With r2SCAN meta-GGA, we obtain for a (041)-oriented surface of ordered Cs0.75Na0.25Pb [Cmcm, no. 63] (remark: may be polar) a surface energy σ of 0.20 J/m^2.
With r2SCAN meta-GGA, we obtain for a (10-10)-oriented surface of Zr5CuBi3 [P6_3/mcm, no. 193] a surface energy σ of 1.03 J/m^2.
Calculations on the (111) surface of Pd7Ga [Fm-3m] with r2SCAN meta-GGA yield a surface energy σ of 1.44 J/m^2.
With r2SCAN meta-GGA, we obtain for HfTi2C3 [Immm] an E_f of -0.97 eV per atom.